Computed values

amorphous In2O3 (a-In2O3), O atom (bonded to 3 In; 3.80 Å from the defect) at an O vacancy (charge +2; the missing O was bonded to 3 In; nearest metals In at 2.3 Å, In at 2.4 Å, In at 3.3 Å, In at 3.4 Å and In at 4.0 Å) | r2SCAN (remark: not checked against measurements; a learned potential made the glass; includes a lasting rearrangement of the glass; without the cell's charged background, about 0.2 eV higher per unit of positive charge; with the core hole its sign may differ) | O 1s XPS binding energy shift (initial-state approximation) referenced to the mean of all O sites in the defect-free film: -0.26 eV | O 1s BE shift (initial state only, same atom, defective minus pristine): -0.31 eV
(001) MgO/ZnO superlattice in the rock-salt structure, cation planes per layer: 2 and 2 alternating, stress: 0, space group: P4/nmm, axes: pseudocubic, a ≤ b | r2SCAN+rVV10 (remark: this method missed its lab check) | soft TO mode frequency for E ∥ a: 321 1/cm | soft-mode frequency along the b axis: 321 1/cm | ω_soft (E ∥ c): 253 1/cm | soft-mode share of the a-axis lattice permittivity: 0.80 | relative weight of the soft mode in the phonon part of the permittivity (E ∥ b): 0.80 | soft-mode share of the c-axis lattice permittivity: 0.34
MgO(111) hydroxylated to 13.1 bridging OH per nm², those unreacted O-H bonds that were held in place (8 per cell) around the step O-H* + SiMe3(NMe2) → O-SiMe3* + HNMe2, computational cell 0.9 nm² in area | finite-field PBEsol (remark: not checked against measurements; the product may have lower forms; each bond is taken as a local mode) | total infrared stretching intensity after the reaction step, polarised perpendicular to the surface: 16 km/mol
reaction Mo(C6H6)2* → Mo(cyclo[CCHCHCHCHCH])(C6H6)* + H* on Mo(321) precovered with 10.8 H per nm², slab area 1.67 × 10⁻¹⁴ cm² per cell | harmonic transition-state theory on r2SCAN+rVV10//rev-vdW-DF2 (remark: the same calculation in rev-vdW-DF2 missed its lab check on clean surfaces' barriers; may be too fast, as any rise to the separated fragments isn't counted) | decadic logarithm of the reactive sticking coefficient at 300 °C in the absence of blocking by the layer: 0.0